Simulation summary

| formula | system | theory | remark | result |
|---|---|---|---|---|
| Al on Hf's site in a stack of monoclinic HfO2(010) between TiN(001) electrodes with 7.5 more O per nm² | 3.4 Å from the electrode's outer plane at interface 1, in the monoclinic HfO2, at a site bonded to 7 O, 9.4×10¹³ per cm² | DFT (r2SCAN) | one site in one model; the defect moves or rebonds away from this site | number of Bader electrons that the electrode gains from the defect -0.32; length of the Al atom's shortest bond, to O 1.82 Å; Bader charge of the Al atom 2.59 e |
| Nb on Al's site in a stack of amorphous Al2O3 between Mo(110) electrodes with 6.2 more O per nm² | 2.1 Å from the electrode's outer plane at interface 1, at a site bonded to 5 O, 8.9×10¹³ per cm² | hybrid DFT (HSE06) | one site in one model | number of Bader electrons that the electrode gains from the defect 0.27; Bader charge of the Nb atom 2.08 e |